Simulation summary

At the WC level, the (101) surface of Cs2TeI4 (space group I4/mmm) (19.3 Å film) (remark: doubtful: it includes the strain energy of another functional's geometry) shows a surface energy per unit area of 0.07 J/m².